Simulation summary

Compound, Symmetry, Case, Functional, Lowest zone-centre optic mode frequency (negative when imaginary) [cm-1]
BaMnWO6, P312, under uniaxial strain of -2% in the [11-20] direction, r2SCAN, 67.68